First-principles data

4H-SiC (space group P63mc), Mo on C's site, 4H polytype, hexagonal (h) C site, neutral, Mo relaxed off the site, like an interstitial beside a vacancy
functional: r2SCAN + T-matrix
remark: not checked against measurements
ν_res, lowest resonant scattering frequency of phonons, sharp or broad, from phase shifts: 5.1 THz